First-principles data

1. monoclinic HfO2, V_O–Nb_Hf pair, charge 0, spin 1/2, on the O site with 4 Hf at a mean 2.20 Å, about C1 symmetry, nucleus: Nb with 6 O at 2.04 to 2.24 Å, part of the defect and with the most spin: r2SCAN on HSE06 geometries (remark: transition-metal guests' couplings missed their lab check; much of the isotropic part may be the PAW potential's error; the PAW potential put a test molecule's isotropic part far off; the orbital term is left out, and may be large; in a test radical the isotropic part was over 25% off the all-electron value) A_iso(⁹³Nb) -164 MHz
2. alpha-Al2O3 (R-3c), Nb on Al's site, charge 0, spin 1, about C3 symmetry, nucleus: Nb with 6 O at 2.04 to 2.13 Å, part of the defect and with the most spin: r2SCAN on HSE06 geometries (remark: transition-metal guests' couplings missed their lab check; much of the isotropic part may be the PAW potential's error; the PAW potential put a test molecule's isotropic part far off; the orbital term is left out, and may be large; in a test radical the isotropic part was over 25% off the all-electron value) A_iso(⁹³Nb) -269 MHz
3. monoclinic ZrO2 (P21/c), Sc_Zr–Nb_Zr pair, charge -1, spin 1/2, about C1 symmetry, nucleus: Nb with 7 O at 1.96 to 2.31 Å, part of the defect and with the most spin: DD-PBE0 on HSE06 geometries (remark: transition-metal guests' couplings missed their lab check; much of the isotropic part may be the PAW potential's error; the PAW potential put a test molecule's isotropic part far off; the orbital term is left out, and may be large) A_iso(⁹³Nb) -229 MHz